First-principles data

the aqueous oxidation of the Si-Si bond of Si(OH)2-Si on an edge of a ten-atom cage cut from silicon and capped with H, as on a (100) face (a cluster model of silicon) by H2O2, 3 further explicit waters, etchant at 1 mol/L, multistep oxidation by r²SCAN-D4/SMD//B3LYP-D4 (remark: this method missed its lab check) → Gibbs energy barrier at 25 °C (largest rise from the reactants or any minimum reached first) 53.5 kJ/mol, log10 of the Eyring rate per bond in s⁻¹ (25 °C, 1 mol/L of etchant) 3.4
aqueous cleavage of the Si-O bond of Si(OH)2-O in the ring Si(OH)2O(Si(OH)2O)2 (a cluster model of strained SiO2) by acid hydrolysis with H3O⁺, 3 additional explicit water molecules, 1 M etchant, associative pathway, not the lowest path found by r²SCAN-D4/SMD//B3LYP-D4 (remark: this method missed its lab check; probably too high, as the hydronium must stay beside the bond) → Gibbs energy barrier at 25 °C (largest rise from the reactants or any minimum reached first) 85.2 kJ/mol